DFT results

| crystal | case | method | remark | onsite force constant Φii of the sulfur atom along any direction [eV/Å²] |
|---|---|---|---|---|
| zinc-blende AlSb | S substituting for Sb (S_Sb), charge +1 | DFT (PBEsol) | - | 5.1 |
| diamond-cubic Ge | substitutional S dopant (S_Ge), charge +2 | DFT (PBEsol) | from a small supercell, whose images affect the defect strongly; the host's gap nearly or wholly closes in this functional; the force constants are rough; sensitive to a small gap between the defect's levels | 4.9 |